Computed values

Compound  Functional  Remark  Result
gas-phase dissociative electron attachment e⁻ + ZrMeCl → ZrMe⁻ + Cl  PBE0-D3(BJ)//ωB97X-D3(BJ)  not checked against measurements; a ground state's spin is unsure  thermochemical threshold at 0 K 4.60 eV
the reaction Ti(N(CH3)2)3(Cp)* → Ti(CH3NCH2)(N(CH3)2)2(Cp)* + H* on Si-terminated TiSi(210) (axes b < c < a)  RPBE//rev-vdW-DF2  -  saddle-point energy with respect to the gaseous reactant 1.72 eV